Calculations on an ultrathin sheet of rhombohedral BN (N = 4 layers) with rev-vdW-DF2 (remark: doubtful) yield an electron affinity of 1.61 eV. When BN (cubic, F-43m) is measured, the electron affinity is -0.3 eV.
With r²SCAN, we obtain for NaCl-type BaTe a theoretical widest gap near the Fermi level of 2.003 eV and a theoretical gap between filled and empty levels of 2.003 eV.
With GGA-PBEsol, we obtain for the (100) surface of Zn3SeTe2 (Imm2) (8.4 Å film) an ionization energy of 5.35 eV.
Calculations on SiO2 (Pna2_1, #33) with r²SCAN yield a theoretical widest gap near the Fermi level of 6.175 eV and a theoretical gap between filled and empty levels of 6.175 eV. When SiO2 (phase not stated) is measured, the band gap is 9.0 eV (300 K).
Calculations on an ultrathin sheet of ordered Hf0.75Ti0.25S2 (P-3m1, #164) (N = 2 layers) with GGA-PBE yield an electron affinity of 5.66 eV.
With GGA-PBEsol, we obtain for Au2Bi (Fd-3m) (remark: doubtful) a density of states within about 0.4 eV of the Fermi level of 0.220 states/eV per atom.
With GGA-PBEsol, we obtain for In incorporated on the Sn sublattice (In_Sn) in SnSeO4 (Pnma, #62) (substituted fraction x = 1/4) a lattice constant a of 8.684 Å, a lattice constant b of 5.746 Å, a lattice constant c of 7.348 Å, a mean distance from the doped site to its 4 nearest neighbours of 2.278 Å and a change in volume per atom of -1.341 %.
Calculations on a neutral Ga vacancy (V_Ga) in ordered Ga0.5Sc0.5N (P-4m2, #115) (32-atom supercell, elemental reference states) with SevenNet-0 (machine-learned potential) yield a defect formation energy of 6.05 eV.
With LDA, we obtain for ZrTiN (Cmmm, #65) (remark: doubtful: it includes the strain energy of another functional's geometry) an energy of formation of -1.59 eV/atom.
With GGA-PBEsol, we obtain for the (110) surface of InSb (film thickness 9.2 Å) an electron affinity of 3.86 eV. In experiments on the (110) surface of InSb (F-43m), the electron affinity is 4.59 eV (single crystal, (110) face, photoelectric threshold minus gap).
Calculations on the (010) surface of ordered In0.5Ga0.5Sb (Cm, #8) (film thickness 5.8 Å) with MACE-MPA-0 (machine-learned potential) yield a surface energy of 0.19 J/m2.
With GGA-PBEsol, we obtain for an ultrathin sheet of PtS2 (P-3m1, #164) (N = 3 layers) a hole mass (harmonic mean over directions) of 0.838 m_e.